DFT results

[DFT (r2SCAN)] an O vacancy with added H near the interface of amorphous Al2O3 on amorphous In3GaZn2O8, 5.2 Å into the amorphous Al2O3 from interface 1 (remark: one site in one model; shallow levels aren't counted; the passivant doesn't stay bonded at the defect; includes a wider rearrangement of the stack): charge state stable throughout the band gap of amorphous In3GaZn2O8 = 3 e